Calculated properties

compound, space group, system, theory, remark, result
appearance of O⁺ from gaseous MnOF under electron impact (co-products: MnF + 2 e⁻), -, -, r2SCAN-D4//ωB97X-D3(BJ), not checked against measurements, thermodynamic threshold (T = 0 K) 17.97 eV
gaseous MoF(NH2), -, name: amidofluoromolybdenum, binary-encounter-Bethe (BEB) theory on Hartree-Fock orbitals with an ωB97M-V threshold, not checked against measurements; Hartree-Fock's electronic state may differ from DFT's, electron-impact TICS at 50 eV 7.64 Å²; electron-impact TICS at 70 eV 8.26 Å²; electron-impact TICS at 100 eV 8.27 Å²; electron-impact TICS at 200 eV 6.92 Å²; electron-impact TICS at 500 eV 4.26 Å²; electron-impact TICS at 1000 eV 2.64 Å²
InP, F-43m, "under a constant hydrostatic tension of 2 GPa, in shear on (111) along [11-2], other stresses relaxed, stress and strain counted from the hydrostatic state", r2SCAN, -, Cauchy shear stress at 42% shear strain 5.17 GPa; Cauchy shear stress at 45.5% shear strain 5.15 GPa; Cauchy shear stress at 49% shear strain 5.00 GPa
the gas-phase abstraction SiH3N(CH3)2 + CH3 → SiH2N(CH3)2 + CH4, -, -, r2SCAN-D4//ωB97X-D3(BJ), the same calculation in ωB97M-V missed its lab check on activation energies, enthalpy barrier at 298 K with respect to the free reactants on the doublet potential energy surface 17.4 kJ/mol
2-atom Al nucleus on a substrate-free MoS2 monolayer with one S vacancy for every 16 top S sites, -, "lowest-lying isomer found, unreacted with the support", rev-vdW-DF2, the same calculation in r2SCAN+rVV10 missed its lab check; each separated part has a vacancy of its own; the flat form isn't level, binding energy per atom relative to isolated adatoms (positive = bound) 0.28 eV; energy cost of splitting off one atom as an isolated adatom 0.56 eV
CH3C(C)CH2* → CH3C(C)CH* + H* on W(110), -, -, harmonic transition-state theory on r2SCAN+rVV10//rev-vdW-DF2, the same calculation in rev-vdW-DF2 missed its lab check on barriers, "log10 kf(200 °C) in s⁻¹ 10.3; log10 kf(300 °C) in s⁻¹ 10.9; log10 kf(400 °C) in s⁻¹ 11.3; log10(k_rev/s⁻¹) at 300 °C, per site at unit coverages 2.6"
aluminium nitride, -, "Si-B pair (SiAl–BAl), in the q = +1 charge state", r2SCAN, such values missed their lab check, initial-state N 1s core-level binding energy shift relative to the pristine crystal for an atom 3.4 Å from the defect center 1.01 eV
a-SiO2 terminated by OH at an areal density of 4.1 nm⁻², -, "band of the Si-O stretch of O bonded to Hf and Si (one mode per cell) at the reacting site before the step O-H* + O-Hf(NEtMe)3* → (O)2Hf(NEtMe)2* + HNEtMe (earlier: Hf(NEtMe)4 binds at O-H and loses NEtMe as HNEtMe), slab model with a cell area of 1.5 nm²", r2SCAN+rVV10, "such values missed their lab check in r2SCAN+rVV10; one small patch, and a learned potential made the glass", vibrational frequency in the harmonic approximation 984 1/cm; harmonic frequency with H replaced by D 994 1/cm
Si_ad on Si/Ta-terminated Ta2Si(110) (CuAl2 type), -, "non-reconstructed surface, lowest-γ termination", RPBE + transition-state theory with r2SCAN vibrations, the same calculation in r2SCAN missed its lab check on pure metals' adatoms; this ideal face wouldn't be stable in equilibrium, "log₁₀(D∥ / cm² s⁻¹) of the defect at 300 °C, parallel to [001] -10.8"
a shorted capacitor of polar (Pca21) HfO2 (001) between RuAl(110) electrodes, -, "8 cation planes thick, CsCl-type RuAl strained to fit the film, abrupt single-domain model, polarization counted from cubic fluorite", PBEsol with a finer k-mesh on r2SCAN+rVV10 geometries, the same calculation in HSE06 missed its lab check, conduction-band offset from the electrode Fermi level (P away from the interface) 1.62 eV; φBn at the interface where P points from the film into the electrode 2.03 eV; hole barrier height for polarization directed away from the interface 2.80 eV; hole barrier height for polarization directed toward the interface 2.39 eV
a-InGaZnO (In:Ga:Zn = 1:1:2), -, "Ga atom (bonded to 4 O; 2.34 Å from the defect) at interstitial H (charge +1; as a hydroxyl; nearest metals Ga at 2.3 Å, Zn at 2.4 Å, Ga at 2.7 Å, Zn at 2.9 Å and Ga at 3.6 Å)", r2SCAN, such values missed their lab check; a learned potential made the glass, ⁷¹Ga QCC (C_Q) -17.4 MHz; η (EFG) 0.43
fcc Cu symmetric tilt Σ5 (310)/[001] GB with Sb solute, -, "on a Cu site at a distance of 1.6 Å from the grain boundary plane, 1 solute atom per 0.81 nm² of boundary", r2SCAN, this method missed its lab check, E_seg relative to a substitutional site in bulk Cu (negative if bound) -0.41 eV